{"formula": "isolated slab with 6 metal-atom layers built from bulk P42/nmc Hf0.5Zr0.5O2 in the (101) orientation", "case": "indexed on a 3.6 × 3.6 × 5.2 Å cell, Hf and Zr in alternate planes, 1×2 cell, bare, doped with 2 Y for Hf and 1 O vacancy per 90 Å² cell, dopants in the second cation layer at the face with the lower vacuum level before doping", "xc": "one-shot HSE06 on r2SCAN+rVV10 orbitals and geometries", "remark": "not checked against measurements", "energy of solution of cubic bixbyite Y2O3 with formation of monoclinic HfO2 [eV per Y]": -0.730}